Formula & System & Functional & Remark & Result \\
\hline
amorphous InGaZnO4 of low density (4.75 g/cm³) & O atom (bonded to 2 In and 2 Zn; 2.77 Å from the defect) at an O vacancy holding one H (charge -1; as H on metal; the missing O was bonded to 2 In, 1 Ga and 1 Zn; nearest metals Zn at 2.1 Å, Ga at 2.2 Å, In at 2.6 Å, Ga at 3.2 Å and In at 3.2 Å) & LAK on r²SCAN geometries & such values missed their lab check; a learned potential made the glass; it may ionize in a larger cell; metals trap two of the electrons, and in HSE06 such forms are almost never as stable as charge +1; includes a lasting rearrangement of the glass; the sign means little, as η is near 1 & ¹⁷O quadrupole coupling C_Q (eQV_zz/h) 3.67 MHz \\
amorphous 4:2:3 indium-gallium-zinc oxide & O atom (bonded to 2 In, 1 Ga and 1 Zn at 1.96 to 2.32 Å), defect-free, melt-quenched sample 5 & r²SCAN with semicore states & such values missed their lab check; a learned potential made the glass & ¹⁷O quadrupole coupling C_Q (eQV_zz/h) 2.97 MHz \\
In-Zn-O in the amorphous phase (In:Zn at. ratio 1:2) & O atom (bonded to 3 In and 1 Zn; 2.43 Å from the defect) at an O vacancy holding two H (charge +2; as one H on metal and a hydroxyl; the missing O was bonded to 2 In and 2 Zn; nearest metals Zn at 2.0 Å, In at 2.1 Å, In at 2.6 Å, Zn at 3.0 Å and Zn at 3.0 Å) & LAK on r²SCAN geometries & such values missed their lab check; a learned potential made the glass & ¹⁷O quadrupole coupling C_Q (eQV_zz/h) 2.69 MHz \\
In-Ga-O in the amorphous phase (In:Ga at. ratio 3:1) & O atom (bonded to 3 In; 3.76 Å from the defect) at an O vacancy holding one H (charge +1; as H on metal; the missing O was bonded to 4 In; nearest metals In at 2.1 Å, In at 2.2 Å, In at 2.3 Å, In at 3.0 Å and Ga at 3.3 Å) & LAK on r²SCAN geometries & such values missed their lab check; a learned potential made the glass & ¹⁷O quadrupole coupling C_Q (eQV_zz/h) 3.31 MHz \\
amorphous 2:2:1 indium-gallium-zinc oxide & O atom (bonded to 3 In and 1 Ga at 1.84 to 2.57 Å), defect-free, melt-quenched sample 1 & r²SCAN & such values missed their lab check; a learned potential made the glass & ¹⁷O quadrupole coupling C_Q (eQV_zz/h) 4.07 MHz; EFG asymmetry parameter η 0.24 \\
In-Ga-O in the amorphous phase (In:Ga at. ratio 2:1) & O atom (bonded to 4 In; 3.28 Å from the defect) at an O vacancy (charge +2; the missing O was bonded to 3 In and 1 Ga; nearest metals Ga at 2.1 Å, In at 2.4 Å, In at 2.6 Å, Ga at 3.2 Å and In at 3.3 Å) & LAK on r²SCAN geometries & such values missed their lab check; a learned potential made the glass & ¹⁷O quadrupole coupling C_Q (eQV_zz/h) 3.08 MHz \\
amorphous 2:1:1 indium-gallium-zinc oxide & O atom (bonded to 3 In at 2.07 to 2.19 Å), defect-free, melt-quenched sample 4 & r²SCAN & such values missed their lab check; a learned potential made the glass & ¹⁷O quadrupole coupling C_Q (eQV_zz/h) 4.04 MHz; EFG asymmetry parameter η 0.12 \\
amorphous In-Zn oxide (In:Zn = 1:1) & O atom (bonded to 2 In and 1 Zn; 3.38 Å from the defect) at an O vacancy (charge +2; the missing O was bonded to 3 In and 1 Zn; nearest metals Zn at 2.1 Å, In at 2.2 Å, In at 2.5 Å, In at 2.7 Å and Zn at 3.4 Å) & LAK on r²SCAN geometries & such values missed their lab check; a learned potential made the glass & ¹⁷O quadrupole coupling C_Q (eQV_zz/h) 4.94 MHz \\
In-Zn-O in the amorphous phase (In:Zn at. ratio 2:1) & O atom (of a hydroxyl; neighbours In at 2.16 Å (which has 6 O), In at 2.30 Å (6 O); H at 0.984 Å; 0.98 Å from the defect) at interstitial H (charge -1; as a hydroxyl; nearest metals Zn at 2.2 Å, In at 2.6 Å, Zn at 2.9 Å, In at 3.1 Å and In at 3.1 Å) & r²SCAN & such values missed their lab check; a learned potential made the glass; the structure isn't a minimum in HSE06; it may ionize in a larger cell; metals trap two of the electrons, and in HSE06 such forms are almost never as stable as charge +1; includes a lasting rearrangement of the glass & ¹⁷O quadrupole coupling C_Q (eQV_zz/h) -6.40 MHz; EFG asymmetry parameter η 0.53 \\
Ga-Zn-O in the amorphous phase (Ga:Zn at. ratio 1:2) & O atom (bonded to 2 Ga and 1 Zn; to 2 Ga and 2 Zn without the defect; 2.26 Å from the defect) at an O vacancy holding two H (charge +2; as one H on metal and a hydroxyl; the missing O was bonded to 1 Ga and 3 Zn; nearest metals Ga at 1.9 Å, Zn at 1.9 Å, Zn at 2.1 Å, Zn at 2.8 Å and Zn at 3.3 Å) & HSE06 on r²SCAN geometries & such values missed their lab check; a learned potential made the glass; the sign means little, as η is near 1 & ¹⁷O quadrupole coupling C_Q (eQV_zz/h) 3.79 MHz \\
amorphous In2O3 & O atom (neighbours In at 2.07 Å (which has 4 O), In at 2.11 Å (5 O), In at 2.17 Å (6 O); 2.59 Å from the defect) at an O vacancy holding one H (charge +1; as H on metal; the missing O was bonded to 3 In; nearest metals In at 1.9 Å, In at 2.3 Å, In at 2.4 Å, In at 3.4 Å and In at 4.0 Å) & LAK on r²SCAN geometries & such values missed their lab check; a learned potential made the glass & ¹⁷O quadrupole coupling C_Q (eQV_zz/h) 5.62 MHz; EFG asymmetry parameter η 0.54 \\
amorphous 2:1:3 indium-gallium-zinc oxide & O atom (bonded to 1 In and 3 Zn; 3.94 Å from the defect) at interstitial H (charge -1; as a hydroxyl; nearest metals Zn at 2.3 Å, Zn at 2.4 Å, Zn at 2.5 Å, In at 2.5 Å and Zn at 2.7 Å) & r²SCAN & such values missed their lab check; a learned potential made the glass; it may ionize in a larger cell; metals trap two of the electrons, and in HSE06 such forms are almost never as stable as charge +1; includes a lasting rearrangement of the glass & ¹⁷O quadrupole coupling C_Q (eQV_zz/h) 2.53 MHz; EFG asymmetry parameter η 0.48 \\
amorphous In-Ga-Zn oxide (In:Ga:Zn = 3:1:2) & O atom (bonded to 3 In and 1 Zn at 2.09 to 2.36 Å), defect-free, quenched sample 4 & r²SCAN & such values missed their lab check; a learned potential made the glass & ¹⁷O quadrupole coupling C_Q (eQV_zz/h) 3.60 MHz; EFG asymmetry parameter η 0.72 \\
amorphous 3:2:1 indium-gallium-zinc oxide & O atom (bonded to 1 In and 2 Ga; 2.54 Å from the defect) at an O vacancy (charge 0; the missing O was bonded to 2 In and 2 Ga; nearest metals In at 1.9 Å, Ga at 2.2 Å, In at 2.3 Å, Ga at 2.4 Å and In at 2.9 Å) & HSE06 on r²SCAN geometries & such values missed their lab check; a learned potential made the glass & ¹⁷O quadrupole coupling C_Q (eQV_zz/h) 4.04 MHz \\
amorphous 1:3:2 indium-gallium-zinc oxide & O atom (bonded to 2 Ga and 1 Zn; 3.47 Å from the defect) at an O vacancy holding two H (charge +2; as one H on metal and a hydroxyl; the missing O was bonded to 2 Ga and 1 Zn; nearest metals Ga at 1.7 Å, Zn at 1.9 Å, Ga at 2.5 Å, Ga at 3.1 Å and In at 3.5 Å) & LAK on r²SCAN geometries & such values missed their lab check; a learned potential made the glass & ¹⁷O quadrupole coupling C_Q (eQV_zz/h) 5.46 MHz \\